DFT results

Calculations on an O atom (of a hydroxyl; neighbours In at 2.12 Å (which has 5 O), In at 2.40 Å (5 O); H at 0.979 Å; 0.98 Å from the defect) at interstitial H (charge +1; as a hydroxyl; nearest metals In at 2.6 Å, In at 2.6 Å, In at 3.0 Å, Ga at 3.0 Å and Zn at 3.3 Å) in reduced-density amorphous InGaZnO₄ (ρ = 4.75 g cm⁻³) with r²SCAN with half a core hole (remark: such values missed their lab check; a learned potential made the glass) yield an O K-edge XANES onset shift (same atom, with defect minus without) of 1.71 eV and an E_centroid(with defect) − E_centroid(without defect) for the same atom's O K-edge absorption of 1.11 eV.